DFT results

1. α-Al$_{2}$O$_{3}$, substitutional Si impurity at the Al site next to an Al monovacancy, most stable configuration of each charge state: DD-r2SCAN (remark: the supercell may bias an open shell's anisotropy; not checked against measurements) lowest eigenvalue of the elastic dipole tensor in charge state 0 (positive for lattice expansion) -4.3 eV, median of the three elastic dipole tensor eigenvalues for the defect with charge 0 (positive when the crystal tends to expand) -1.8 eV, maximum eigenvalue of the elastic dipole tensor P$_{ij}$ for q = 0 (positive = expansive) 4.5 eV
2. gas-phase ligand exchange SiH3N(CH3)2 + AlH(CH3)2 → SiH4 + Al(N(CH3)2)(CH3)2: transition-state theory with Eckart tunneling on PW6B95-D3(BJ)//ωB97X-D3(BJ) (remark: not checked against measurements; overstated, as the saddle lies below the reactants) log10 of the high-pressure-limit rate constant (cm³ molecule⁻¹ s⁻¹) at 100 °C -9.8, log10 of the high-pressure-limit rate constant (cm³ molecule⁻¹ s⁻¹) at 200 °C -11.0, log10 of the high-pressure-limit rate constant (cm³ molecule⁻¹ s⁻¹) at 300 °C -11.8, log10 of the high-pressure-limit rate constant (cm³ molecule⁻¹ s⁻¹) at 400 °C -12.3
3. O vacancy in an m-HfO$_{2}$(010) stack contacted on both sides by Mo(110) electrodes, in m-HfO$_{2}$, 4.4 Å from the outermost atomic plane of the electrode at interface 1, coordinated by 3 Hf, 9.4×10¹³ cm⁻²: r²SCAN (remark: one site in one model; includes a wider rearrangement of the stack; not checked against measurements) formation energy at the metal gate Fermi level, chemical potential from O$_{2}$ molecules 6.49 eV, O scavenging energy, site to electrode interstitial (negative if favorable) 5.71 eV, ΔE$_{seg}$ of O from this site to the nearer interface (negative = favourable) 1.80 eV
4. amorphous oxide with a metal composition of In:Ga:Zn = 2:2:1, In atom (bonded to 5 O; 2.78 Å from the defect) at interstitial H (charge -1; as a hydroxyl; nearest metals Zn at 2.6 Å, In at 2.7 Å, In at 2.8 Å, In at 3.0 Å and Ga at 3.2 Å): LAK on r2SCAN geometries (remark: such values missed their lab check, which had only other elements; a learned potential made the glass; metals trap two of the electrons, and in HSE06 such forms are almost never as stable as charge +1; includes a lasting rearrangement of the glass) quadrupole coupling constant C_Q of ¹¹⁵In 158 MHz
5. aqueous conversion of [CrF2(OH)2(H2O)2]⁻ (octahedral, quartet) to [CrF2(OH)2(H2O)]⁻ (square pyramidal, quartet), stoichiometry completed with H₂O(l): ωB97M-V/SMD//B3LYP-D4 with no outer waters (remark: not checked against measurements) ΔG°(25 °C) 27.9 kJ/mol
6. gas-phase abstraction pathway from IrH(CO)$_{4}$ + CH$_{3}$ to Ir(CO)$_{4}$ + CH$_{4}$: ωB97X-D3(BJ) ΔS of reaction at 1 bar and 298 K -9.8 J/(mol K), ΔZPE_rxn 17.0 kJ/mol
7. reaction Ru(Me-amd)2(CO)2* → Ru(CH3NC(CH2)NCH3)(Me-amd)(CO)2* + H* on Ru(10-11), Me-amd: N,N'-dimethylacetamidinate: rev-vdW-DF2 (remark: this method missed its lab check) E$_{a}$ from the adsorbed reactant 0.31 eV, transition-state level on the energy profile, with the gas-phase reactant as zero -5.06 eV
8. gas-phase dissociative ionization e⁻ + EtCHO → CH3CHCHO + H⁺ + 2 e⁻, parent molecule: propanal: r2SCAN-D4//ωB97X-D3(BJ) thermodynamic threshold (T = 0 K) 17.13 eV
9. (110) surface of molybdenum with a 2×1 superstructure of oxygen in threefold hollows at half-monolayer coverage, F atom (in F5W; bonded to W, and to Mo of the surface; one of 2 alike) of the adsorbed product of the step WF6 → WF5* + F*, at a coverage of 0.89/nm²: r2SCAN ΔSCF on r2SCAN+rVV10 geometries (remark: not checked against measurements; the product may have lower forms) F 1s core-level shift (CLS) from F bound to W in gas-phase WF$_{6}$ after conversion to the vacuum scale by adding the adsorbate-free surface's work function -3.94 eV, F 1s XPS shift due to initial-state effects, relative to W-bound F in WF$_{6}$ vapor, after adding the work function of the surface without adsorbate -0.97 eV, F 1s core-level shift minus its initial-state part, both relative to F bonded to W in gas-phase WF$_{6}$ and with the adsorbate-free surface work function added -2.97 eV
10. bare TiN(100) versus amorphous SiO$_{2}$ with 4.1 OH per nm², initial uptake of MoOF4 with no inhibitor, P$_{prec}$ = 10 Pa: transition-state theory on r2SCAN+rVV10 (no better than guessing on published processes) (remark: this method missed its lab check on sticking probabilities; first steps on ideal surfaces, not a film's selectivity; one patch of a glass that a learned potential made; the slab has a lower form; this approach missed its lab check on selectivity; uptake on TiN(100) may be too high) log₁₀(r(TiN(100))/r(SiO$_{2}$)), T = 250 °C 0.0, log₁₀(r(TiN(100))/r(SiO$_{2}$)), T = 400 °C 0.5, log₁₀(r(TiN(100))/r(SiO$_{2}$)), T = 550 °C 1.1
11. gaseous Mo(CO)5(thf), thf: tetrahydrofuran: ωB97M-V//PBE0-D3(BJ) ground-state spin multiplicity (2S+1) 1
12. HBr on bare C54-phase TiSi$_{2}$(001), not dissociated, surface concentration 0.64E14 cm-2: r2SCAN+rVV10 (remark: the thin slab distorts; the surface is metastable, as it has a lower form; at best metastable, as a reacted form is lower in r2SCAN+rVV10) net charge of the adsorbed species by Bader partitioning -0.03 e, adsorbate-induced work function change -0.26 eV